Computed values

W [Pm-3n, #223], Hf_W defect, the lowest of the inequivalent sites | optB86b-vdW on r2SCAN geometries (remark: not checked against measurements) | solution energy (against bulk Hf) 0.07 eV
PtAl2 [Fm-3m, #225], Mn_Pt defect, rich limits set by the pure elements or spontaneous vacancies, ignoring other compounds | optB86b-vdW on r2SCAN geometries (remark: not checked against measurements) | solution energy (Pt-rich, Mn from bulk Mn) 3.23 eV | solution energy (Al-rich, Mn from bulk Mn) 0.58 eV
RhAl [Pm-3m, #221], Ga_Al defect | RPBE on r2SCAN geometries (remark: not checked against measurements) | solution energy (against bulk Ga and bulk Al) 0.85 eV
IrO2 [P4_2/mnm, #136], C_i defect, most stable site, C takes a site of O and pushes that atom out, C next to 1 O, host O displaced off the lattice sites, C taken from CH4 with release of H2 | r2SCAN (remark: not checked against measurements) | solution energy (without zero-point energy) 5.28 eV | solution energy (with zero-point energy) 4.77 eV
IrSi [Pnma, #62], Na_Ir defect, rich limits set by the pure elements or spontaneous vacancies, ignoring other compounds | RPBE on r2SCAN geometries (remark: not checked against measurements) | solution energy (Ir-rich, Na from bulk Na) 2.38 eV | solution energy (Si-rich, Na from bulk Na) 1.05 eV
Zr2Al2O7 in non-crystalline form, one H2 molecule, at one cell's lowest site, centred 2.57 Å from the nearest atom of the undisturbed glass, closest contact H to O 2.24 Å | PBE0-D3(BJ) on r2SCAN+rVV10 geometries (remark: not checked against measurements; a learned potential made the glass; for the intact gas, which may also react with the glass) | solution energy (from the free gas, negative if bound) -0.04 eV
VN [P-6m2], Cl trapped at a vacancy of V, Cl next to 6 N and 3 V, including the vacancy's formation, Cl taken from HCl with release of H2, removed V referred to the pure element | r2SCAN+rVV10 on rescaled r2SCAN geometries (remark: not checked against measurements) | solution energy (without zero-point energy) 10.52 eV | solution energy (with zero-point energy from r2SCAN) 10.52 eV
TiSi2 [Cmcm], K on Si's site, the lowest of the inequivalent sites | RPBE on r2SCAN geometries (remark: not checked against measurements) | solution energy (against bulk K and bulk Si) 5.46 eV